Calculated properties

Task: estimate the HISS result for an O vacancy with added N near the interface of monoclinic HfO2(001) on amorphous SiO2 (5.9 Å into the monoclinic HfO2 from interface 1) (remark: one site in one model; not checked against measurements).
Answer: E$_{b}$(N) at constant q = +2 (vs. free N atom, E$_{b}$ > 0 means bound) 1.84 eV, E$_{b}$(N) at constant q = +1 (vs. free N atom, E$_{b}$ > 0 means bound) 3.89 eV, E$_{b}$(N) at constant q = 0 (vs. free N atom, E$_{b}$ > 0 means bound) 6.02 eV, E$_{b}$(N) at constant q = -1 (vs. free N atom, E$_{b}$ > 0 means bound) 9.39 eV, binding energy (positive if bound) relative to a free N atom (Fermi level at mid-gap of monoclinic HfO2) 4.15 eV and binding energy (positive if bound) relative to a free N atom (Fermi level at the CBM of monoclinic HfO2) 9.26 eV

Q: What does HSE06+D3(BJ) give for a near-interface V_O–N defect in an a-SiO$_{2}$/ML MoS$_{2}$ stack (1.8 Å into the a-SiO$_{2}$ from interface 1) (remark: one site in one model; not checked against measurements)?
A: The E$_{b}$(N) at constant q = 0 (vs. free N atom, E$_{b}$ > 0 means bound) is 5.45 eV, the E$_{bind}$ (free N atom reference, >0 = bound), E$_{F}$ at midgap of single-layer MoS$_{2}$ is 5.50 eV and the energy released on binding a free N atom, Fermi level at the conduction band minimum of monolayer MoS$_{2}$ is 6.56 eV.

Q: What does HISS give for an O vacancy with added N near the interface of amorphous HfO2 on amorphous InGa3Zn2O8 (1.4 Å into the amorphous InGa3Zn2O8 from interface 1) (remark: one site in one model; includes a wider rearrangement of the stack; a lower state of another sort isn't counted; a lower structure may be missing; an unsure charge correction; not checked against measurements)?
A: The E$_{b}$(N) at constant q = +2 (vs. free N atom, E$_{b}$ > 0 means bound) is 2.46 eV.

Q: What does r²SCAN+rVV10 give for an O vacancy with added N near the interface of amorphous Al2O3 on monolayer WSe2 (1.7 Å into the amorphous Al2O3 from interface 1) (remark: one site in one model; not checked against measurements)?
A: The E$_{b}$(N) at constant q = +1 (vs. free N atom, E$_{b}$ > 0 means bound) is 4.25 eV, the E$_{b}$(N) at constant q = 0 (vs. free N atom, E$_{b}$ > 0 means bound) is 4.86 eV, the ΔE$_{b}$ (positive if bound) vs. a free N atom, E$_{F}$ = E$_{v}$ of monolayer WSe$_{2}$ is 5.24 eV, the E$_{bind}$ (free N atom reference, >0 = bound), E$_{F}$ at midgap of single-layer WSe$_{2}$ is 5.94 eV and the energy released on binding a free N atom, Fermi level at the conduction band minimum of monolayer WSe$_{2}$ is 6.65 eV.

Q: What does HISS give for V_O + N near the interface of a-SiO$_{2}$ on a-InGaZnO$_{4}$ (0.8 Å into the a-InGaZnO$_{4}$ from interface 1) (remark: one site in one model; includes a wider rearrangement of the stack; not checked against measurements)?
A: The E$_{b}$(N) at constant q = +1 (vs. free N atom, E$_{b}$ > 0 means bound) is 4.15 eV.

Task: estimate the HSE result for an As vacancy with added N near the Al$_{2}$O$_{3}$/Ga-terminated GaAs(001) interface (1.7 Å deep in GaAs, from interface 1 at its cation-terminated top (001) face bordering Al$_{2}$O$_{3}$) (remark: one site in one model; the defect moves or rebonds away from this site; includes a wider rearrangement of the stack; not checked against measurements).
Answer: E$_{b}$(N) at constant q = 0 (vs. free N atom, E$_{b}$ > 0 means bound) 5.84 eV